HSE06 gives K₂O₄Ti [Cc] a calculated energy gap of 4.7 eV.